* La₈As₅P (I4̄), zirconium on the lanthanum site (9-fold site), 1 of 16 replaced: rSCAN density of states within about 0.4 eV of the Fermi energy 0.799 states/eV per atom
* tetragonal hafnium oxide, (100) slab, film thickness 3.6 Å: r2SCAN (remark: doubtful: the cells may differ in a second way, such as a distortion that only some of them made, so their differences needn't come from the stated change) valence band maximum below the vacuum level 6.4 eV
* Al₄Ni (I4/mmm), neutral nickel-site vacancy, supercell size: 45 atoms, chemical potential limit: Al-rich: PET-OMAD-S (machine-learned potential) E_form 0.0 eV
* Rh3Ga4 (R-3m), neutral Rh vacancy (14-fold site), 28-atom cell, Rh-rich: mBEEF (remark: doubtful: it includes the strain energy of another functional's geometry) E_form 1.6 eV
* MgCd2O3 (Cc): HSE06 computed bandgap energy 2.0 eV
* K3Ta2PbO9 (P-3m1), neutral Ta interstitial, 30-atom cell: PBEsol density of states within about 0.4 eV of the Fermi energy 0.081 states/eV per atom
* copper aluminum diselenide (CuAlSe₂) (R3m), (112̄0) slab, film thickness 7.9 Å: HSE06 computed smallest direct gap 2.336 eV; vs experimental value: bulk CuAlSe2 (chalcopyrite, I-42d): band gap 2.67 eV (298 K)
* PdPt₄Fe (P4/mmm): EAM (force field) isotropic shear modulus μ (Hill approximation) 64.79 GPa, isotropic Young's modulus in the Voigt–Reuss–Hill (VRH) scheme 178.9 GPa, elastic stiffness c11 376.8 GPa, elastic stiffness c12 197.3 GPa, elastic stiffness c13 221.9 GPa, elastic stiffness c33 260.0 GPa
* VW (Fd-3m), (111) surface, 14.1 Å film: HISS density of states within about 0.2 eV of the Fermi energy 0.677 states/eV per atom
* Ga₃AlFe₈Cr₄ (P4̄3m): optPBE-vdW (remark: doubtful) density of states within about 0.4 eV of the Fermi energy 0.903 states/eV per atom, spin polarization near EF -16.13 %, largest local spin magnetic moment μ_spin 2.403 μ_B
* Sn₄HfSe₁₀ (C2/m), arsenic on the selenium site (site 4 of 5), 1 of 20 replaced: PET-OMat-S+D3(BJ) (machine-learned potential) substitution energy E_sub 1.3 eV
* Zn₃Cd₄MgS₈ (Cm), neutral zinc-on-cadmium antisite defect (site 3 of 4), 32-atom supercell, referenced to the pure elements: PBEsol E_form -0.4 eV